We ran harmonic transition-state theory on r2SCAN+rVV10//rev-vdW-DF2 on the reaction SiH3CH3* → CH3* + SiH3* on Si-terminated C54-TiSi2(111) precovered with 1.7 C6H6 per nm² (1.82 nm² cell) (remark: the same calculation in rev-vdW-DF2 missed its lab check on clean surfaces' barriers; an adsorbed state may be short-lived) and found that its log10 of the forward rate coefficient in s⁻¹ at 200 °C is 3.1, its log10 of the forward rate coefficient in s⁻¹ at 300 °C is 4.7 and its log10 of the forward rate coefficient in s⁻¹ at 400 °C is 5.8. When an additional H atom in a-Ru80P20 (mean across supercells) is calculated with r²SCAN (remark: this method missed its lab check on diffusion barriers; a learned potential made the glass), the zero-point correction to the solution energy at the most stable site from H2 gas is 0.03 eV, the zero-point correction to the activation energy of permeation from H2 gas is 0.05 eV and the ZPVE correction to the diffusion activation energy is 0.02 eV. We ran r2SCAN+rVV10 on a gain peak (mostly the Si-H stretch of SiH bonded to three Ru) in the infrared difference spectrum (after less before, reacting groups only, field normal to the surface, 20 cm-1 line width) of the step SiH3* → SiH2* + H* (earlier: SiH4 dissociates at its bond to H) on Ru(0001) with no preadsorbed species (in-plane cell area of 1.0 nm²) (remark: such values missed their lab check in r2SCAN+rVV10; other bonds also changed, which the equation doesn't show; the product may have lower forms) and found that its harmonic normal-mode frequency is 2161 cm^-1. We ran optB88-vdW//rev-vdW-DF2 on SiH3SiH2/NbSi2(10-12) (Si termination, CH3O precoverage 7.8 nm⁻²) (in-plane cell area 1.53 nm²) (remark: the same calculation in rev-vdW-DF2 missed its lab check on clean surfaces; the surface itself rearranges; an adsorbed state may be short-lived) and found that its E_form using SiH4 gas and H2 gas as references is 0.61 eV. When Co_2/Si0.5Ge0.5(100)-p(2×2), bare, buckled dimers (best structure found, including reacted configurations) is calculated with r2SCAN+rVV10 (remark: this method missed its lab check; an atom lies within the surface; it reacts with the surface, and a lower structure may well be missing), the binding energy per atom relative to isolated adatoms (positive = bound) is 0.52 eV and the cohesive energy per atom of the adsorbed cluster, including its bonding to the surface, vs. free atoms (positive = bound) is 4.52 eV. We ran r2SCAN+rVV10 on a shorted capacitor of tetragonal (P4mm) PbTiO3 (001) between O-ended IrO2(110) electrodes (11 cation planes thick, ending in TiO2, rutile IrO2 strained to fit the film, abrupt single-domain model, at the interface that the polarization points away from) (remark: not checked against measurements; an electrode reconstructed; the film reconstructed here) and found that its Ti(film)–Ir(electrode) contacts per unit interface area is 10.6 per nm², its shortest contact distance between film Ti and electrode Ir atoms is 3.34 Å and its average Ti(film)–Ir(electrode) bond length is 3.46 Å. We ran r²SCAN on an O atom (bonded to 3 In and 1 Ga; 1.79 Å from the defect) at an O vacancy (charge +2; the missing O was bonded to 4 In; nearest metals In at 2.1 Å, In at 2.2 Å, In at 2.4 Å, In at 2.7 Å and In at 3.2 Å) in amorphous indium gallium oxide with an atomic In:Ga ratio of 2:1 (remark: such values missed their lab check; a learned potential made the glass) and found that its C_Q(¹⁷O) is 2.21 MHz and its EFG tensor asymmetry is 0.13. When an extra Ga atom in amorphous Ta2N (relaxed from the largest voids, mean over sites) is calculated with PBEsol on r2SCAN geometries (remark: not checked against measurements; a learned potential made the glass), the incorporation energy with respect to bulk Ga is -0.40 eV. When the aqueous cleavage of the Sn-O bond of Sn(OH)3-OIn(OH)2(H2O) (a cluster model of an oxide of In, Ga, Zn or Sn, such as IGZO or ITO) by acid hydrolysis with H3O⁺ (hydrolytic pathway, 1 M etchant, 3 added explicit waters) is calculated with PBE0-D3(BJ)/SMD//B3LYP-D4 (remark: this method missed its lab check; the change with temperature is unreliable; the metal has fewer neighbors than in many solids, so may react far more easily than its film; the metal may hold too few waters; ωB97M-V's barriers on metals are below measured ones; forms with a further bridge, which can be much lower, were left out), the log10 of the Eyring rate constant per bond (s⁻¹) at 80 °C and 1 M etchant is 5.5 and the log10 of the Eyring rate constant per bond (s⁻¹) at 160 °C and 1 M etchant is 6.7. When the gas-phase reaction TaCl5(NH3) → TaCl5 + NH3 is calculated with a collision-limit estimate on CCSD(T)//PBE0-D3(BJ) (remark: not checked against measurements), the log10 of the upper limit to the high-pressure-limit rate constant (s⁻¹) at 200 °C is 4.5, the log10 of the upper limit to the high-pressure-limit rate constant (s⁻¹) at 300 °C is 6.7 and the log10 of the upper limit to the high-pressure-limit rate constant (s⁻¹) at 400 °C is 8.3. When the reaction Fe(hfac)* + F* + Hhfac(g) → Fe(hfac)2* + HF(g) at a top Fe atom (originally bonded to 5 F) on fivefold-coordinated site on FeF3(01-12) (surface area of 1.33 nm² per cell) is calculated with rev-vdW-DF2//r2SCAN+rVV10 (remark: not checked against measurements; a state may be metastable; crowded by its periodic images), the ΔE_rxn for the ligand-uptake step is 1.24 eV. We ran HSE06-D3(BJ)//r2SCAN+rVV10 on the etch step *GeF + HF(g) → *GeF-F + H (on 1 O) (HF splitting its H-F bond) on fluorinated rutile GeO2(110), with 5.6 terminal F and 5.6 bridging F per nm² (1.07 nm² cell) (remark: not checked against measurements; other bonds change too; sensitive to the slab's thickness) and found that its activation energy E_a with respect to the adsorbed reactant state is 2.37 eV, its E(TS) − E(separated reactants) is 2.09 eV and its back-reaction barrier is 0.83 eV. We ran DD-PBE0 on HSE06 geometries on B on C's site next to interstitial H in 3C-SiC (F-43m) (3C polytype, charge +1, spin 1/2, about C2v symmetry, nucleus: C with 4 Si at 1.88 to 1.89 Å, 6.16 Å from the atom with the most spin, mean of 2 alike) (remark: probably depends on the cell's size) and found that its A_iso(¹³C) is 2.20 MHz, its dipolar ¹³C hyperfine coupling constant T (A∥ = a_iso + 2T) is 2.50 MHz and its net unpaired spin inside the atomic Voronoi polyhedron is 0.022 electrons. When CH2OH adsorbed on a (111) rhodium surface already carrying 1.3 acetylacetonate groups per square nanometer (1.57 nm² cell, acac: acetylacetonate) is calculated with RPBE//rev-vdW-DF2 (remark: the same calculation in rev-vdW-DF2 missed its lab check on clean surfaces; the clean surface's cell may differ in width), the adsorption energy penalty vs. the clean surface (positive = weaker binding) is 0.02 eV. When gaseous Sn(SiMe3)Cl3 (name: trichloro(trimethylsilyl)tin) is calculated with G0W0@ωB97X-D3(BJ)//ωB97X-D3(BJ), the binding energy of occupied level 1 counted down from the HOMO, degenerate levels counted once is 10.1 eV. We ran r²SCAN on Si on Hf's site in HfO2 (Pca21) (charge -2, C1 symmetry) and found that its minimum Si-O bond distance at the defect site is 1.748 Å and its net μ_spin is 0 μB. We ran PBE0-D3(BJ)//ωB97X-D3(BJ) on the bimolecular gas-phase O-transfer step from RuCl4 + N2O to RuOCl4 + N2 (remark: the same calculation in ωB97M-V missed its lab check on activation energies; a ground state's spin is unsure; spin-contaminated; a far lower saddle may exist) and found that its singlet TS enthalpy relative to isolated reactants (T = 298 K) is 157.7 kJ mol⁻¹. We ran ωB97X-D3(BJ) (ωB97X-V for some structures) on the exchange reaction WH2(O)F2(g) + SiH4(g) → WH3(O)F(g) + SiH3F(g) and found that its ΔS‡ (298 K, 1 bar, singlet path, vs. separated reactants) is -145.1 J/(mol K) and its change in zero-point energy on going from the free reactants to the singlet transition state is 8.6 kJ mol⁻¹. We ran PBEsol on HSE06 geometries on the chlorine-tantalum pair (ClO–TaZr) in m-ZrO2 (charge -1, spin 1/2, on the O site with 3 Zr at a mean 2.09 Å, about C1 symmetry, nucleus: Cl with 1 Ta at 2.39 Å, 2 Zr at 2.45 to 2.60 Å and 3 O at 2.62 to 2.73 Å, part of the defect, 2.39 Å from the atom with the most spin) (remark: this charge is never the stable one; the isotropic part lacks core polarization; in a test radical the isotropic part was over 25% off the all-electron value) and found that its isotropic hyperfine parameter A_iso of chlorine-35 is 1.78 MHz and its anisotropic ³⁵Cl hyperfine parameter b (A∥ = a + 2b) is -0.68 MHz. We ran rev-vdW-DF2 with HSE06 band edges on a chromium-on-magnesium substitution (CrMg) in Zn7MgSe8 (F-43m, No. 216) (ordered structure, atoms exchanged with the bulk elements) (remark: not checked against measurements) and found that its E_form (E_F at midgap) is 2.73 eV and its ground-state defect charge for E_F − E_V = E_g/2 is 0.00 e. We ran r2SCAN with half a core hole on an O atom (neighbours Ga at 1.89 Å (which has 4 O), Ga at 1.94 Å (5 O), Ga at 1.95 Å (4 O); 3.29 Å from the defect) at an O vacancy (charge +2; the missing O was bonded to 1 In and 2 Ga; nearest metals Ga at 2.1 Å, Ga at 2.3 Å, In at 3.2 Å, In at 3.4 Å and Ga at 3.5 Å) in amorphous 1:2:1 indium-gallium-zinc oxide (broadening = 1 eV, energy calibrated to expt. ZnO peak) (remark: such values missed their lab check; a learned potential made the glass; the structure isn't a minimum in HSE06; includes a lasting rearrangement of the glass) and found that its oxygen K-edge XAS onset (0.25 Mb cross-section threshold) is 532.74 eV, its centre of gravity of the oxygen K-edge X-ray absorption spectrum over 528–548 eV is 539.13 eV, its position of the 1st of 2 absorption peaks at the O K edge is 535.4 eV and its absorption peak position E_peak at the O K edge (peak 2 of 2) is 545.7 eV. We ran GGA-PBEsol on the band of the symmetric C-H stretch of CH3 bonded to N (6 modes per cell) at the reacting site after the step O-H* + Mo(NMe2)4 → O-Mo(NMe2)3* + HNMe2 on α-cristobalite SiO2(101) with a single-silanol density of 4.9 nm⁻² (in-plane cell area of 1.6 nm²) (remark: not checked against measurements; the product may have lower forms) and found that its per-cell infrared absorption intensity for light polarized normal to the surface is 74 km/mol. When Si_Ga near the Si3N4/Al0.25Ga0.75N heterointerface on the polar faces (interface 1 (Si3N4 against metal-polar (0001) Al0.25Ga0.75N), 5.8 Å into Al0.25Ga0.75N, bonded to 4 N) is calculated with HISS (remark: one site in one model; shallow levels aren't counted), the stable charge state q for E_F anywhere in the Al0.25Ga0.75N band gap is 1 e. We ran r²SCAN on In interstitial in a-LaAlO3 (charge state q = +3, arithmetic mean over cells) (remark: not checked against measurements; a learned potential made the glass; a lower path may be missing) and found that its activation barrier for moving 10 Å from the ground-state site is 3.44 eV. We ran CCSD(T)//ωB97X-D3(BJ) on the gas-phase formation of SiCl(CH3)(OH)2 and CH4 from SiCl(CH3)2(OH) and H2O by protonolysis and found that its 298 K reaction enthalpy is -110.3 kJ mol⁻¹. We ran HSE on a rhodium-on-cadmium substitution (RhCd) in wurtzite CdS (P63mc, No. 186) (each chemical potential set to the energy per atom of the pure element) (remark: a hybrid suits this metal reservoir poorly; not checked against measurements) and found that its E_form (E_F at midgap) is 1.73 eV, its ground-state defect charge for E_F − E_V = E_g/2 is 0.00 e, its defect formation energy at the valence band maximum (q = +2) is 1.28 eV, its defect formation energy at the valence band maximum (q = +1) is 1.32 eV and its defect formation energy at the valence band maximum (q = 0) is 1.73 eV. When N_O in amorphous In-Ga oxide (In:Ga = 1:5) (in place of an O atom that had three Ga neighbors at 1.84, 1.85 and 2.14 Å, Fermi level at the bottom of the conduction band, with 1/2 N2 and 1/2 O2 as references) is calculated with HISS (remark: a learned potential made the glass; not checked against measurements, and a related check on crystals missed; a single hole may be bound too weakly; one site in one model), the ΔE_f (charge 0) is 4.48 eV. We ran r²SCAN on vacancy-mediated migration of tungsten in Al3Ru2 (I4/mmm, No. 139) (Ru-site substitutional–vacancy pair, vacancy also on the Ru site) (remark: not checked against measurements; an upper bound; activation energies built on it missed their lab check) and found that its migration barrier within the (001) plane is 3.27 eV, its upper bound on the migration barrier for three-dimensional diffusion is 6.88 eV and its maximum saddle-point energy of the dopant-moving jumps, with the lowest dopant–vacancy pair as zero is 2.74 eV. When the aqueous conversion of [Zr(C5H8NO4)(OH)3(H2O)] (distorted octahedral, singlet, ligand bound by 2 carboxyl O, protonated at amine N) to [Zr(C5H7NO4)(OH)2(H2O)] (octahedral, singlet, ligand bound by 1 amine N and 2 carboxyl O) (balanced by liquid water; ligand, in any protonation state: L-glutamate) is calculated with LC-ωPBE-D3(BJ)/SMD//B3LYP-D4 with no outer waters (remark: not checked against measurements), the standard free energy change ΔG° at 25 °C is -2.7 kJ mol⁻¹. We ran r2SCAN+rVV10 on a pair of Cl-on-S defects facing each other across a suspended 2H-WS2 monolayer (remark: a lower bound, as the guest's own compounds aren't counted; not checked against measurements) and found that its energy of formation when neutral, tungsten-rich, taking chlorine from Cl2 gas is 0.09 eV and its energy of formation when neutral, sulfur-rich, taking chlorine from Cl2 gas is 2.64 eV. When the silicon-vacancy pair (SiIn–VIn) in cubic InP (F-43m, No. 216) (charge -1, C1 symmetry, local vibrational mode: the 2nd highest of 7) is calculated with RPBE at r2SCAN's lattice, the harmonic vibrational frequency (64-site supercell, single k-point) is 401 cm^-1. When a cadmium-on-silicon substitution (CdSi) in zircon (ZrSiO4) is calculated with G0W0 from r2SCAN + r2SCAN relaxation energies (remark: the host's gap may be too narrow; the carriers probably lie mostly on the host's atoms; not converged with the cell's size; not checked against measurements), the (2+/+) thermodynamic transition level above the valence band edge is 1.29 eV.